DFT results

compound  space group  system  method  result
Ta$_{2}$VGeSi$_{5}$  C2  -  r²SCAN  density of states within about 0.2 eV of the Fermi level 0.387 states/eV per atom
AlPbP  P3m1  -  WC  density of states within about 0.2 eV of the Fermi level 0.451 states/eV per atom
CoBiSe  Pmn2$_{1}$  -  mBEEF  density of states within about 0.2 eV of the Fermi level 0.263 states/eV per atom
TiTe$_{2}$ (titanium ditelluride)  P6$_{3}$mc  biaxially strained by +4.5% in the (0001) plane, cell otherwise fixed  r²SCAN+D3(BJ)  density of states within about 0.2 eV of the Fermi level 0.475 states/eV per atom; energy relative to the unstrained cell 29.78 meV/atom; mean in-plane stress, positive in tension 3.668 GPa
Nb$_{5}$Mo$_{3}$  P4/mmm  -  mBEEF  density of states within about 0.2 eV of the Fermi level 0.711 states/eV per atom
Ti$_{3}$Ru$_{2}$Au  P4/mmm  -  optB88-vdW  density of states within about 0.2 eV of the Fermi level 0.853 states/eV per atom
NbB$_{4}$  P6$_{3}$/mmc  -  r²SCAN  density of states within about 0.2 eV of the Fermi level 0.270 states/eV per atom
AgNiSb$_{2}$  P$\bar{3}$m1  -  HSE  density of states within about 0.2 eV of the Fermi level 0.272 states/eV per atom; mean Fermi velocity 9.156 10⁵ m/s